DFT results

formula	symmetry	case	functional	remark	p-projected spin magnetization within the atom's PAW sphere [electrons]
ordered Hf0.5Zr0.5O2	Pc	cobalt dopant on a hafnium site, polar orthorhombic phase, Hf and Zr in alternate (001) planes, charge 0, spin 5/2, about C1 symmetry, nucleus: O with 1 Co at 2.09 Å, 1 Hf at 2.10 Å and 2 Zr at 2.12 to 2.23 Å, 2.09 Å from the atom with the most spin	HSE06	a lower, rearranged state exists	0.090
theta-Al2O3	C2/m	Ga on Al's site next to interstitial H, charge 0, spin 1/2, on the Al site with 4 O at a mean 1.77 Å, about C1 symmetry, nucleus: O with 1 Ga at 1.89 Å and 3 Al at 1.93 to 1.98 Å, 2.28 Å from the atom with the most spin	HSE06	this charge is never the stable one	0.030
β-silicon nitride	-	scandium dopant on a silicon site, charge 0, spin 1/2, about Cs symmetry, nucleus: N with 3 Si at 1.75 to 1.77 Å, 2.83 Å from the atom with the most spin, mean of 2 alike	HSE06	-	0.079
m-hafnium oxide	-	aluminum–yttrium defect pair (Al_Hf–Y_Hf), charge -1, spin 1/2, about C1 symmetry, nucleus: O with 3 Hf at 2.10 to 2.15 Å and 1 O at 2.17 Å, 2.17 Å from the atom with the most spin	HSE06	this charge is never the stable one	0.370
α-quartz germanium dioxide	-	fluorine–silicon defect pair (F_O–Si_Ge), charge 0, spin 1/2, about C1 symmetry, nucleus: O with 1 Si at 1.62 Å and 1 Ge at 1.75 Å, 3.49 Å from the atom with the most spin	HSE06	this charge is never the stable one	0.002
wurtzite aluminum nitride	P63mc	beryllium–calcium defect pair (Be_Al–Ca_Al), charge -1, spin 1/2, about C1 symmetry, nucleus: N with 1 Be at 1.80 Å and 3 Al at 1.88 to 1.89 Å, 2.62 Å from the atom with the most spin	HSE06	-	0.079
monoclinic zirconia	P21/c	gallium–niobium defect pair (Ga_Zr–Nb_Zr), charge +1, spin 1/2, about C1 symmetry, nucleus: O with 1 Ga at 1.91 Å and 2 Zr at 2.04 to 2.15 Å, 2.74 Å from the atom with the most spin	HSE06	a lower, rearranged state exists	0.018
bixbyite In2O3	Ia-3	Se on O's site, charge +1, spin 1/2, about C1 symmetry, nucleus: O with 4 In at 2.13 to 2.27 Å, 3.19 Å from the atom with the most spin	HSE06	this charge is never the stable one	0.045